Calculations on NiRhSn4 (P4/mmm, No. 123) (gap: HSE06, wavelength: 228, period: 100, width: 30, height: 150) with Meep, on r²SCAN yield a wire-grid polarizer extinction ratio at 228 nm of 23.9 dB and a TM transmittance of the wire-grid polarizer at 228 nm of 49 %.